{"compound": "Ag2 Br2 Cl2 Hg1", "space_group": "C2", "method": "PBEsol", "volume [Å³ per atom]": 28.9}
{"compound": "As1 Ca1 N1 Zn1", "space_group": "P4/nmm", "method": "PBEsol", "volume [Å³ per atom]": 16.9}
{"compound": "Pb5 S4 Te1", "space_group": "R-3m", "system": "-2% isotropic strain within the (11-20) plane", "method": "PBE0", "volume [Å³ per atom]": 27.4}
{"compound": "Ni1 Pt4", "space_group": "I4/m", "method": "EAM (force field)", "volume [Å³ per atom]": 14.1}
{"compound": "Cd2 O4 Si1", "space_group": "C2/m", "method": "MACE-MPA-0+D3(BJ) (machine-learned potential)", "volume [Å³ per atom]": 10.9}
{"compound": "Cu1 In2 P1 Se2", "space_group": "I-4m2", "system": "under 4 GPa pressure", "method": "HSE06", "volume [Å³ per atom]": 23.7}
{"compound": "D022 NbAl3", "space_group": "I4/mmm", "method": "HSE06", "volume [Å³ per atom]": 15.7}
{"compound": "Cu4 K1 S3", "space_group": "P4/mmm", "method": "r²SCAN", "volume [Å³ per atom]": 17.3}